Calculated properties

amorphous InGaZnO4 (cooled at 3 K/ps), Ga atom (bonded to 4 O; 2.72 Å from the defect) at interstitial H (charge -1; as H on metal; nearest metals In at 1.8 Å, Ga at 2.7 Å, Zn at 2.9 Å, Ga at 2.9 Å and In at 2.9 Å) / r2SCAN (remark: not checked against measurements; a learned potential made the glass; usually not the lowest form at this charge; includes a lasting rearrangement of the glass; without the cell's charged background, about 0.2 eV higher per unit of positive charge; with the core hole its sign may differ) / initial-state ΔBE(Ga 1s) vs. the Ga mean in the defect-free film -0.08 eV / initial-state ΔBE(Ga 1s) vs. the same atom without the defect -0.05 eV